DFT results

At the PBE level, InGaAlSb3 (space group P3m1) (+2.25% uniaxial strain along [1-100], other dimensions held) shows a strain-induced change in total energy of 3.743 meV atom⁻¹ and a uniaxial stress σ (positive in tension) of 1.679 GPa.
According to PET-MAD-S 1.6 (machine-learned potential), Mo1 P1 (space group P6_3/mmc, #194) (+3% (10-10) biaxial strain) has a strain-induced change in total energy of 36.28 meV atom⁻¹ and an average in-plane stress (tensile positive) of 13.15 GPa.
According to PBE, As1 F1 Hg2 (space group P-6m2, #187) (+0.75% (0001) biaxial strain) (remark: doubtful) has a strain-induced change in total energy of 0.773 meV atom⁻¹.
According to SevenNet-l3i5 (machine-learned potential), a sheet of FeI2 (+2.4% biaxial strain in its plane) has a strain-induced change in total energy of 6.512 meV atom⁻¹ and an average in-plane stress (tensile positive) of 0.883 N/m.
At the PET-OMAD-S (machine-learned potential) level, B3 N1 P2 (space group P3m1, #156) (uniaxial ε_[11-20] = +1.5%, ε⊥ = 0) shows a strain-induced change in total energy of 2.291 meV atom⁻¹ and a uniaxial stress σ (positive in tension) of 5.034 GPa.
According to PBE, Sn2GeSi3N8 (space group Pm) (+0.75% shear strain between [010] and [100]) has a strain-induced change in total energy of 0.108 meV atom⁻¹ and a τ_shear of 0.339 GPa.
At the PET-OMat-S (machine-learned potential) level, Zn3SO2 (space group Cmc21) (+1.5% biaxial strain in the (001) plane, other dimensions held) shows a strain-induced change in total energy of 4.817 meV atom⁻¹ and an average in-plane stress (tensile positive) of 3.390 GPa.
At the rigid-ion Morse (force field) level, Ge1 O8 Si1 Zr2 (space group I-4, #82) (-3.6% [001] uniaxial strain) shows a strain-induced change in total energy of 16.13 meV atom⁻¹ and a uniaxial stress σ (positive in tension) of -14.63 GPa.
According to non-SCC DFTB (tight binding), w-BN (+1.5% [0001] uniaxial strain) has a strain-induced change in total energy of 2.899 meV atom⁻¹ and a uniaxial stress σ (positive in tension) of 9.400 GPa.
According to MACE-MPA-0 (machine-learned potential), Fe1 Nd1 Ni4 (space group P-6m2, #187) (-3.6% [0001] uniaxial strain) has a strain-induced change in total energy of 11.78 meV atom⁻¹ and a uniaxial stress σ (positive in tension) of -7.274 GPa.
According to PBEsol, GaBP2 (space group P3m1) (-0.8% biaxial strain in the (0001) plane) has a strain-induced change in total energy of 1.691 meV atom⁻¹ and an average in-plane stress (tensile positive) of -2.148 GPa.
According to MACE-MPA-0 (machine-learned potential), Cs2 I6 Pd1 (space group I4/mmm, #139) (-1% (001) biaxial strain) has a strain-induced change in total energy of 0.735 meV atom⁻¹ and an average in-plane stress (tensile positive) of -0.270 GPa.
According to PBE, W3MoO12 (space group Pmm2) (+0.75% biaxial strain in the (001) plane) has a strain-induced change in total energy of 1.878 meV atom⁻¹ and an average in-plane stress (tensile positive) of 3.046 GPa.
At the PBEsol level, Ge1 O4 Ti1 (space group Cmmm, #65) (+1% (010) biaxial strain) shows a strain-induced change in total energy of 3.655 meV atom⁻¹ and an average in-plane stress (tensile positive) of 6.240 GPa.
At the MACE-MPA-0 (machine-learned potential) level, K2BiSbO6 (space group R3) (-4.5% biaxial strain in the (10-10) plane) shows a strain-induced change in total energy of 23.18 meV atom⁻¹ and an average in-plane stress (tensile positive) of -5.080 GPa.
At the PBEsol+D3(BJ) level, zinc-blende GaBi (space group F-43m) (+1.6% uniaxial strain along [001], other dimensions held) shows a strain-induced change in total energy of 1.456 meV atom⁻¹ and a uniaxial stress σ (positive in tension) of 1.033 GPa.